Simulation summary

Q: What does r2SCAN+rVV10 give for one Ca atom on defect-free freestanding single-layer GaS (where it lands, in a periodic sheet of 64 atoms)?
A: The highest filled level relative to the vacuum (on the atom's side) is -4.13 eV and the lowest empty level relative to the vacuum (on the atom's side) is -2.50 eV.

Q: What does r2SCAN+rVV10 give for one In atom on free-standing monolayer 1H-MoS2 with O in place of both S atoms of one column (where it lands, in a periodic sheet of 81 atoms) (remark: the spin state depends on the k-mesh)?
A: The highest filled level relative to the vacuum (on the atom's side) is -4.21 eV and the lowest empty level relative to the vacuum (on the atom's side) is -4.12 eV.

Q: What does HSE06+rVV10 on r2SCAN+rVV10 geometries give for Zn adatom on free-standing O-doped 1H-MoSe$_{2}$ monolayer (one upper-face Se replaced by O) (where it lands from above, in a periodic sheet of 81 atoms)?
A: The highest filled level relative to the vacuum (on the atom's side) is -5.52 eV and the lowest empty level relative to the vacuum (on the atom's side) is -4.00 eV.

Q: What does r2SCAN+rVV10 give for single Ga atom on Se-deficient freestanding monolayer 1H-WSe$_{2}$, two neighbouring Se atoms removed from the top surface (where it lands from above, in a periodic sheet of 79 atoms)?
A: The highest filled level relative to the vacuum (on the atom's side) is -5.18 eV and the lowest empty level relative to the vacuum (on the atom's side) is -4.58 eV.

Q: What does r2SCAN+rVV10 give for single Mn atom on suspended pristine single-layer 1H-WSe$_{2}$, 6% biaxial tension applied (where it lands, in a periodic sheet of 81 atoms) (remark: the spin state depends on the k-mesh)?
A: The highest filled level relative to the vacuum (on the atom's side) is -4.54 eV and the lowest empty level relative to the vacuum (on the atom's side) is -4.42 eV.

Q: What does r2SCAN+rVV10 give for one Sr atom on free-standing monolayer 1T-PtSe2 with one Pt vacancy (where it lands from above, in a periodic sheet of 47 atoms)?
A: The highest filled level relative to the vacuum (on the atom's side) is -4.57 eV and the lowest empty level relative to the vacuum (on the atom's side) is -3.85 eV.

Q: What does HSE06+rVV10 on r2SCAN+rVV10 geometries give for one tin atom on an unsupported 1T-HfSe$_{2}$ monolayer with two selenium vacancies, one on each side, at the closest possible distance (where it lands, in a periodic sheet of 46 atoms) (remark: the spin state depends on the k-mesh)?
A: The highest filled level relative to the vacuum (on the atom's side) is -4.99 eV and the lowest empty level relative to the vacuum (on the atom's side) is -4.70 eV.

Q: What does r2SCAN+rVV10 give for Mg adatom on free-standing O-doped 1H-MoTe$_{2}$ monolayer (one upper-face Te replaced by O) (where it lands from above, in a periodic sheet of 63 atoms)?
A: The highest filled level relative to the vacuum (on the atom's side) is -4.40 eV and the lowest empty level relative to the vacuum (on the atom's side) is -3.96 eV.

Q: What does HSE06+rVV10 on r2SCAN+rVV10 geometries give for one Cd atom on free-standing monolayer 1H-MoSe2 with two neighbouring empty Se columns (where it lands, in a periodic sheet of 77 atoms)?
A: The highest filled level relative to the vacuum (on the atom's side) is -5.45 eV and the lowest empty level relative to the vacuum (on the atom's side) is -4.30 eV.

Q: What does HSE06+rVV10 on r2SCAN+rVV10 geometries give for one Ca atom on free-standing monolayer 1H-MoSe2 with two Se vacancies, one in each face and as close as they can be (where it lands, in a periodic sheet of 79 atoms)?
A: The highest filled level relative to the vacuum (on the atom's side) is -4.76 eV and the lowest empty level relative to the vacuum (on the atom's side) is -3.56 eV.

Task: estimate the HSE06+rVV10 on r2SCAN+rVV10 geometries result for one Hf atom on free-standing monolayer 1H-MoTe2 with one Te vacancy in the upper face (where it lands from above, in a periodic sheet of 62 atoms).
Answer: highest filled level relative to the vacuum (on the atom's side) -5.03 eV and lowest empty level relative to the vacuum (on the atom's side) -3.62 eV

Task: estimate the HSE06+rVV10 on r2SCAN+rVV10 geometries result for single Nb adatom on a free-standing pristine 1T-PtS$_{2}$ monolayer (where it lands, in a periodic sheet of 48 atoms).
Answer: highest filled level relative to the vacuum (on the atom's side) -5.71 eV and lowest empty level relative to the vacuum (on the atom's side) -4.86 eV

Q: What does HSE06+rVV10 on r2SCAN+rVV10 geometries give for one Nb atom on free-standing monolayer 1H-MoSe2 with one Se vacancy in the upper face (where it lands from above, in a periodic sheet of 80 atoms)?
A: The highest filled level relative to the vacuum (on the atom's side) is -4.94 eV and the lowest empty level relative to the vacuum (on the atom's side) is -3.72 eV.